a PtTe contact to Si(110) was studied in r²SCAN with HSE06 band edges (remark: this method failed its lab check), where its n-type SBH equals 0.69 eV and its p-type SBH equals 0.43 eV.
the GaAs/AlGaAs (Al content 18.75%) heterojunction, pseudomorphic on Al0.1875Ga0.8125As(110) was studied in HSE06 + spin-orbit coupling, where its conduction band offset (Al0.1875Ga0.8125As relative to GaAs) equals 0.124 eV, its valence band offset (GaAs relative to Al0.1875Ga0.8125As) equals 0.109 eV, its computed energy gap of GaAs equals 1.297 eV and its computed energy gap of Al0.1875Ga0.8125As equals 1.530 eV.
the AlGaSb (Al content 81.25%)/GaSb heterojunction, pseudomorphic on GaSb(001) was studied in HSE06 + spin-orbit coupling, where its conduction band offset (GaSb relative to Al0.8125Ga0.1875Sb) equals -0.421 eV, its valence band offset (Al0.8125Ga0.1875Sb relative to GaSb) equals -0.361 eV, its computed energy gap of Al0.8125Ga0.1875Sb equals 1.371 eV and its computed energy gap of GaSb equals 0.589 eV.
Within r²SCAN+rVV10, a film of Pnma Ca2SiO4(010) on P4/ncc Sr3SiO5(110) is found to have an interfacial work of separation of 1.58 J/m², a shortest interfacial contact distance of 2.21 angstrom and a potential step due to the interface dipole of 0.38 eV.